Calculated properties

Task: estimate the r²SCAN+rVV10 result for an isolated NH3 molecule on free-standing 1L h-BN with an 16-atom pyrene-type pore whose 10 rim atoms are each bonded to one H (the relaxed defect's two sides differ, and one is called the upper, at the transition state for passing through).
Answer: height of its centre of mass above the sheet's mid-plane 0.02 Å, radial distance of the mass center from the surface normal through the defect center 0.88 Å, acute angle between the line from the molecule's N to the mean of its H and the sheet's normal 89 degrees, net Bader charge on the molecule 0.02 e, closest N(molecule)···H(sheet) contact 2.36 Å and closest H···H contact between the molecule and the sheet 2.32 Å